an extra S atom in amorphous TaN, in one cell, at the most stable site, with nearby atoms Ta 2.37, Ta 2.43, Ta 2.46, Ta 2.67 Å away, without zero-point energy / r²SCAN (remark: not checked against measurements; the glass itself settled at a site, which makes this unsure; a most stable site has a host atom moved to another place, and a lower one may have been missed; a learned potential made the glass) / dissolution energy per atom from gaseous triplet S$_{2}$ at the most stable site -2.00 eV
additional O atom in a-W$_{2}$C, single cell, lowest-energy site, W neighbors at 2.02, 2.05, 2.09 and 2.16 Å, no ZPE / r²SCAN (remark: not checked against measurements; a most stable site has a host atom moved to another place, and a lower one may have been missed; a learned potential made the glass) / dissolution energy per atom from gaseous triplet O$_{2}$ at the most stable site -2.86 eV
additional N atom in a-W$_{64}$B$_{20}$N$_{16}$, single cell, most stable site, neighbours W 2.07, 2.08, 2.13, 2.25, 2.32 Å, no ZPE / PBEsol on rescaled r²SCAN geometries (remark: not checked against measurements; a cell of the glass isn't fully settled; a most stable site has a host atom moved to another place, and a lower one may have been missed; a learned potential made the glass) / solution energy E$_{sol}$ at the lowest-energy site (per atom, referenced to N$_{2}$ gas) -1.33 eV
additional He atom in a-TaN, in one cell, at the most stable site, with nearby atoms N 2.16, N 2.30, N 2.33, N 2.41, Ta 2.49, Ta 2.65, Ta 2.97, Ta 3.01, Ta 3.06, Ta 3.09 Å away, without zero-point energy / r²SCAN (remark: not checked against measurements; a learned potential made the glass) / solution energy at the most stable site per atom, from He gas 0.89 eV
additional O atom in a-Ni$_{50}$Zr$_{50}$, single cell, lowest-energy site, Zr neighbors at 2.09, 2.13, 2.13 and 2.14 Å, no ZPE / r²SCAN (remark: not checked against measurements; a learned potential made the glass) / dissolution energy per atom from gaseous triplet O$_{2}$ at the most stable site -5.27 eV
additional Cl atom in a-W$_{36}$Si$_{14}$N$_{50}$, mean across simulation boxes, uncorrected for zero-point motion / PBEsol on rescaled r²SCAN geometries (remark: not checked against measurements; a cell of the glass isn't fully settled; a site's energy may be too low, if the glass itself settled; a most stable site has a host atom moved to another place, and a lower one may have been missed; a learned potential made the glass) / solution energy E$_{sol}$ at the lowest-energy site (per atom, referenced to Cl$_{2}$ gas) -1.19 eV
additional O atom in a-Ru$_{46}$W$_{28}$N$_{26}$, single cell, lowest-energy site, W neighbors at 2.08, 2.09, 2.12 and 2.29 Å, no ZPE / PBEsol on rescaled r²SCAN geometries (remark: not checked against measurements; a most stable site has a host atom moved to another place, and a lower one may have been missed; a learned potential made the glass) / dissolution energy per atom from gaseous triplet O$_{2}$ at the most stable site -2.00 eV
additional C atom in a-W$_{64}$B$_{20}$N$_{16}$, single cell, most stable site, neighbours W 2.06, 2.08, 2.12, 2.25, 2.26 Å, no ZPE / PBEsol on rescaled r²SCAN geometries (remark: not checked against measurements; a site's energy may be too low, if the glass itself settled; a most stable site has a host atom moved to another place, and a lower one may have been missed; a learned potential made the glass) / solution energy per atom at the lowest-energy site, referenced to diamond -0.72 eV
additional Cl atom in a-Ru$_{72}$B$_{28}$, one cell, ground-state site, nearest neighbors Ru at 2.30, 2.30, 2.32, 2.33, 2.49 and 2.85 Å, without ZPE correction / r²SCAN (remark: not checked against measurements; a most stable site has a host atom moved to another place, and a lower one may have been missed; a learned potential made the glass) / solution energy E$_{sol}$ at the lowest-energy site (per atom, referenced to Cl$_{2}$ gas) 2.09 eV
additional H atom in a-W$_{2}$C, single cell, most stable site, neighbours W 2.04, 2.05, 2.12, 2.12, 2.18 Å, no ZPE / r²SCAN (remark: not checked against measurements; a learned potential made the glass) / solution energy E$_{sol}$ at the lowest-energy site (per atom, referenced to H$_{2}$ gas) 0.02 eV
an extra N atom in amorphous Ru37Ta37N26, mean over cells, without zero-point energy / RPBE on rescaled r²SCAN geometries (remark: not checked against measurements; a learned potential made the glass) / solution energy E$_{sol}$ at the lowest-energy site (per atom, referenced to N$_{2}$ gas) -0.72 eV
additional N atom in a-Al$_{60}$Ti$_{40}$, in one cell, at the most stable site, with nearby atoms Al 1.99, Ti 2.03, Ti 2.03, Al 2.05, Ti 2.21, Ti 2.26 Å away, without zero-point energy / PBEsol on rescaled r²SCAN geometries (remark: not checked against measurements; a learned potential made the glass) / solution energy E$_{sol}$ at the lowest-energy site (per atom, referenced to N$_{2}$ gas) -3.09 eV
additional F atom in a-Ta$_{50}$N$_{32}$O$_{18}$, single model, ground-state site, neighbours Ta (2.05 Å), Ta (2.08 Å), O (2.69 Å), ZPE not included / r²SCAN (remark: not checked against measurements; a site's energy may be too low, if the glass itself settled; a cell of the glass isn't fully settled; a most stable site has a host atom moved to another place, and a lower one may have been missed; a learned potential made the glass) / solution energy E$_{sol}$ at the lowest-energy site (per atom, referenced to F$_{2}$ gas) -4.47 eV
additional H atom in a-Ru$_{72}$B$_{28}$, mean across simulation boxes, uncorrected for zero-point motion / RPBE on rescaled r²SCAN geometries (remark: the same calculation in r2SCAN missed its lab check on diffusion barriers; a learned potential made the glass) / solution energy E$_{sol}$ at the lowest-energy site (per atom, referenced to H$_{2}$ gas) 0.17 eV
additional Cl atom in a-W$_{2}$N, mean across simulation boxes, uncorrected for zero-point motion / r²SCAN (remark: not checked against measurements; the glass itself settled at a site, which makes this unsure; a cell of the glass isn't fully settled; a most stable site has a host atom moved to another place, and a lower one may have been missed; a learned potential made the glass) / solution energy E$_{sol}$ at the lowest-energy site (per atom, referenced to Cl$_{2}$ gas) 0.07 eV
additional H atom in a-Ta$_{50}$C$_{25}$N$_{25}$, mean across simulation boxes, uncorrected for zero-point motion / RPBE on rescaled r²SCAN geometries (remark: not checked against measurements; a cell of the glass isn't fully settled; a learned potential made the glass) / solution energy E$_{sol}$ at the lowest-energy site (per atom, referenced to H$_{2}$ gas) -0.29 eV
additional He atom in a-Ta$_{2}$N, mean across simulation boxes, uncorrected for zero-point motion / RPBE on rescaled r²SCAN geometries (remark: not checked against measurements; a cell of the glass isn't fully settled; a most stable site has a host atom moved to another place, and a lower one may have been missed; a learned potential made the glass) / solution energy at the most stable site per atom, from He gas 1.36 eV
additional B atom in a-WSi$_{2}$, mean across simulation boxes, uncorrected for zero-point motion / RPBE on rescaled r²SCAN geometries (remark: not checked against measurements; a site's energy may be too low, if the glass itself settled; the glass itself settled at a site, which makes this unsure; a most stable site has a host atom moved to another place, and a lower one may have been missed; a learned potential made the glass) / ΔE$_{sol}$ per atom at the most stable site, referenced to α-B (rhombohedral) -0.11 eV
additional Cl atom in a-W$_{64}$B$_{20}$N$_{16}$, in one cell, at the most stable site, with nearby atoms W 2.45, W 2.49, W 2.66, W 2.73, N 2.77, N 2.81, N 2.81, N 2.82, W 2.93, W 3.09 Å away, without zero-point energy / r²SCAN (remark: not checked against measurements; a most stable site has a host atom moved to another place, and a lower one may have been missed; a learned potential made the glass) / solution energy E$_{sol}$ at the lowest-energy site (per atom, referenced to Cl$_{2}$ gas) 0.69 eV
additional H atom in a-Ru$_{80}$P$_{20}$, single cell, lowest-energy site, Ru neighbors at 1.81, 1.87, 1.90 and 2.08 Å, no ZPE / PBEsol on rescaled r²SCAN geometries (remark: the same calculation in r2SCAN missed its lab check on diffusion barriers; a learned potential made the glass) / solution energy E$_{sol}$ at the lowest-energy site (per atom, referenced to H$_{2}$ gas) -0.17 eV
additional Br atom in a-Ti$_{35}$Si$_{22}$N$_{43}$, single cell, lowest-energy site, Ti neighbors at 2.52, 2.63, 2.69 and 2.71 Å, no ZPE / r²SCAN (remark: not checked against measurements; a site's energy may be too low, if the glass itself settled; a most stable site has a host atom moved to another place, and a lower one may have been missed; a learned potential made the glass) / solution energy E$_{sol}$ at the lowest-energy site (per atom, referenced to Br$_{2}$ gas) -0.26 eV
additional Cl atom in a-Ta$_{50}$Si$_{20}$N$_{30}$, in one cell, at the most stable site, with nearby atoms Ta 2.48, Ta 2.48, Ta 2.55, N 2.75, N 2.78, N 2.81, Ta 2.89, Ta 3.04 Å away, without zero-point energy / r²SCAN (remark: not checked against measurements; a site's energy may be too low, if the glass itself settled; a most stable site has a host atom moved to another place, and a lower one may have been missed; a learned potential made the glass) / solution energy E$_{sol}$ at the lowest-energy site (per atom, referenced to Cl$_{2}$ gas) -0.14 eV
additional He atom in a-Ti$_{42}$Si$_{8}$N$_{50}$, mean across simulation boxes, uncorrected for zero-point motion / r²SCAN (remark: not checked against measurements; a cell of the glass isn't fully settled; a most stable site has a host atom moved to another place, and a lower one may have been missed; a learned potential made the glass) / solution energy at the most stable site per atom, from He gas 0.48 eV
an extra Ar atom in amorphous Ta4N5, in one cell, at the most stable site, with nearby atoms N 2.53, N 2.57, Ta 2.58, N 2.69, N 2.70, N 2.77, N 2.86, Ta 3.00, Ta 3.05, Ta 3.12 Å away, without zero-point energy / RPBE on rescaled r²SCAN geometries (remark: not checked against measurements; a learned potential made the glass) / solution energy at the most stable site per atom, from Ar gas 3.82 eV